First-principles data

crystal	space group	functional	bulk modulus [GPa]
K2ICl	P4/mmm	AM05	12
trigonal Ba<sub>3</sub>FeSn<sub>2</sub>O<sub>9</sub>	No. 164	MACE-MPA-0 (machine-learned potential)	121
monoclinic RbAlSe<sub>2</sub>	No. 15	PET-MAD-S 1.6+D3(BJ) (machine-learned potential)	18
NbMo8	I4/mmm	PET-OMAD-S (machine-learned potential)	246
monoclinic Ba<sub>2</sub>CaAlGaP<sub>4</sub>	No. 8	PET-OMat-S+D3(BJ) (machine-learned potential)	50
monoclinic Hg<sub>2</sub>Zn<sub>3</sub>S<sub>3</sub>Te<sub>2</sub>	No. 8	PET-OMat-S (machine-learned potential)	49
orthorhombic Cu<sub>2</sub>ZnSiSe<sub>2</sub>Te<sub>2</sub>	No. 42	PET-OMAD-S (machine-learned potential)	62
tetragonal WPd<sub>4</sub>	No. 87	GGA-PBEsol	245
tetragonal MgY<sub>2</sub>Pd<sub>3</sub>	No. 123	r²SCAN	96
rhombohedral HfSn<sub>2</sub>S<sub>3</sub>Se<sub>3</sub>	No. 146	PET-MAD-S 1.6+D3(BJ) (machine-learned potential)	35
MgPd4Zn3	P4/mmm	HSE	132
monoclinic HfZr<sub>3</sub>Pd<sub>4</sub>Ge<sub>4</sub>	No. 6	GGA-PBEsol	168
trigonal CsScCdBr<sub>6</sub>	No. 149	GGA-PBEsol	14
tetragonal LaPtGe<sub>3</sub>	No. 107	GGA-PBEsol	107
hexagonal V<sub>2</sub>W	No. 194	GGA-PBEsol	249
tetragonal WRu<sub>4</sub>Al<sub>3</sub>	No. 139	GGA-PBEsol	252
Cs2PdSe2	Immm	r²SCAN	28
monoclinic In<sub>4</sub>Ga<sub>2</sub>PAs<sub>5</sub>	No. 6	GGA-PBEsol	61
ZrIrCoZn	F-43m	MACE-MPA-0 (machine-learned potential)	184
monoclinic Y<sub>2</sub>Fe<sub>2</sub>Ga	No. 10	GGA-PBEsol	91
orthorhombic K<sub>2</sub>Ag<sub>2</sub>ZrTe<sub>4</sub>	No. 21	HSE	18
monoclinic Bi<sub>3</sub>Sb<sub>2</sub>S	No. 12	PET-OMat-S (machine-learned potential)	57
trigonal ordered Zr<sub>0.25</sub>Ti<sub>1.75</sub>O	No. 156	SevenNet-l3i5 (machine-learned potential)	189
tetragonal Na<sub>2</sub>CdSiSe<sub>4</sub>	No. 82	GGA-PBEsol	26